Simulation summary

Formula	Space group	System	Method	Remark	ΔEf [eV/atom]
BiAs7S12	Pm	-	rev-vdW-DF2	doubtful: it includes the strain energy of another functional's geometry	-0.2
monoclinic La4SnPTe2	P2/m	-	DFT-HSE06	doubtful: it includes the strain energy of another functional's geometry	-1.6
monoclinic NbPtS2Te2	P2/m	-	rev-vdW-DF2	-	-0.5
Ti2FeIr2PdTl2	P-4m2	-	WC	doubtful: it includes the strain energy of another functional's geometry	-0.2
cubic Sr6TaO8	Fm-3m	-	revTPSS	doubtful: it includes the strain energy of another functional's geometry	-2.8
B2PN	I-42d	-	PBEsol+D3(BJ)	-	-0.6
trigonal SrPb2Te3	P-3m1	-	DFT-r2SCAN	-	-1.0
rhombohedral ordered Sc0.4In0.4Al0.2N	R3m	R3m-type order, 12% pairs of dissimilar atoms	DFT-r2SCAN	-	-1.1